Al(C2H5)Cl2* → AlCl2* + C2H5* on Al/Ni-terminated NiAl(110) / r2SCAN+rVV10//rev-vdW-DF2 (remark: this method puts whole depositions too far uphill) / ΔEr (each adsorbed species calculated separately): 0.49 eV
the Si vacancy on Ca/Si-terminated CrB-type CaSi(001), ideal cut / DFT-r2SCAN (remark: not checked against measurements; uses lower magnetic states in which it wasn't relaxed; this ideal face wouldn't be stable in equilibrium) / effective formation energy at 300 °C relative to the stoichiometric bulk crystal: -0.02 eV
atomic W adlayer on Si-terminated tetragonal WSi2(112), 1.24 nm² cell / rev-vdW-DF2 (remark: not checked against measurements; lies above a mixture of thinner and denser layers in rev-vdW-DF2) / E_form per adsorbate (mean, 4.8 nm⁻², μ_W = bulk W): 1.17 eV
monoclinic hafnium dioxide, B_i defect, charge -1, atom: Hf with 7 O at 2.12 to 2.27 Å and 1 B at 2.31 Å, 2.3 Å from the defect / r2SCAN ΔSCF (remark: such values missed their lab check, which had only other elements; the frozen core may make Hf's shifts 10 to 20% too large; less sure, as charge may have moved towards the hole) / ΔEB(Hf 4f) relative to the perfect crystal: -1.17 eV / core-hole screening component of the hafnium 4f XPS chemical shift vs. the defect-free crystal: -0.47 eV